Q: What does LAK on r2SCAN geometries give for an O atom (of a hydroxyl; neighbours Ga at 1.94 Å (which has 5 O), Zn at 2.25 Å (5 O), In at 2.39 Å (5 O); H at 0.969 Å; 0.97 Å from the defect) at an O vacancy holding two H (charge +2; as one H on metal and a hydroxyl; the missing O was bonded to 3 In and 1 Zn; nearest metals In at 2.0 Å, In at 2.3 Å, In at 2.4 Å, Zn at 2.4 Å and Zn at 3.0 Å) in InGaZnO₄ with an amorphous structure (remark: such values missed their lab check; a learned potential made the glass)?
A: The quadrupole coupling C_Q of ¹⁷O is -6.74 MHz and the field-gradient asymmetry η is 0.75.